* Ti4SiC (Imma): rev-vdW-DF2 (remark: doubtful: it includes the strain energy of another functional's geometry) E_f -0.30 eV per atom
* Cs₂TeSe₂ (Cmc2₁, orthorhombic), +0.8% uniaxial strain along [010]: PW91 theoretical energy gap 0.80 eV